Ru located at the Σ7 (321)[-111] symmetrical tilt grain boundary in body-centred cubic Mo, ground-state solute position, one solute per 0.93 nm² of boundary / r²SCAN / shortest Ru-Mo distance from the solute: 2.48 Å / Bader charge of the Ru solute: -0.94 e / Voronoi volume of the Ru solute: 15.1 Å³